Computed values

Q: What does transition-state theory on rev-vdW-DF2//r2SCAN+rVV10 (no better than guessing on published processes) give for the initial uptake of tricarbonyl(trimethylenemethane)ruthenium after the inhibitor aniline (100 Pa; a layer with a one-molecule gap in each cell wherever it stays) on bare Ru(0001) versus amorphous Si3N4 with 4.3 F and 4.3 NH per nm² (precursor at 10 Pa) (remark: this method missed its lab check on sticking probabilities; first steps on ideal surfaces, not a film's selectivity; one patch of a glass that a learned potential made; the slab has a lower form; this approach missed its lab check on selectivity; uptake on Ru(0001) may be too high; uptake on fluorinated Si3N4 may be too low)?
A: The log10 of the uptake rate on Ru(0001) over that on fluorinated Si3N4 (150 °C) is 15.9.